DFT results

Calculations on MgCdTe2 (space group Pmn2_1) with DFT (r2SCAN) yield a lattice parameter a of 4.612 angstrom, a unit cell dimension b of 7.953 angstrom, a lattice parameter c of 7.534 angstrom, a D_calc of 4.711 g/cm³ and an avg. NN distance rNN of 2.808 angstrom.

With DFT (r2SCAN), we obtain for KRhO2 (space group P6_3/mmc) a lattice parameter a of 3.197 angstrom, a lattice parameter c of 11.41 angstrom, a D_calc of 5.723 g/cm³ and an avg. NN distance rNN of 2.223 angstrom.

With hybrid DFT (HSE06), we obtain for Cs2ZrCl6 (space group P-3m1) (+0.5% uniaxial strain along [1-100]) a lattice parameter a of 7.441 angstrom, a lattice parameter c of 6.225 angstrom, a D_calc of 3.180 g/cm³, an avg. NN distance rNN of 2.747 angstrom, a shortest Zr–neighbor distance in the first coordination shell of 2.471 angstrom and a distance from Zr to its farthest first-shell neighbor of 2.473 angstrom. Measurements on unstrained Cs2ZrCl6 (cubic, Fm-3m) find a density of 3.33 g/cm³.

Calculations on In6GaP4As3 (space group R3m) with DFT (r2SCAN) yield a lattice parameter a of 4.194 angstrom, a lattice parameter c of 71.99 angstrom, a D_calc of 5.031 g/cm³ and an avg. NN distance rNN of 2.544 angstrom.